the reaction CH2CC* + O* → CHCC* + OH* on Ru(10-15)
functional: RPBE//rev-vdW-DF2
remark: not checked against measurements
energy change of the surface reaction, each species adsorbed on its own: 0.57 eV

surface reaction CH₃CH(CH₃)CH₃(a) → CH₃C(CH₃)CH₃(a) + H(a) on the N termination of ε-TaN(10-11)
functional: rev-vdW-DF2
remark: not checked against measurements
energy change of the surface reaction, each species adsorbed on its own: -0.55 eV

bare molybdenum(110), reaction Hf(NMe2)4 → C8H23HfN4* + H* (by C-H scission; Hf(NMe2)4 = tetrakis(dimethylamido)hafnium), surface cell area 1.12 nm²
functional: rev-vdW-DF2//r²SCAN+rVV10
remark: not checked against measurements
reaction energy from the separated reactants to the adsorbed products: -3.91 eV

clean (100)-oriented TiN surface, reaction MoCl5 → MoCl4* + Cl* at a full inhibitor layer of thiophene (bound by thiophene → C4H3S* + ½ H2; 3.9 per nm²), surface cell area 1.78 nm²
functional: rev-vdW-DF2//r²SCAN+rVV10
remark: not checked against measurements
reaction energy from the separated reactants to the adsorbed products: -1.40 eV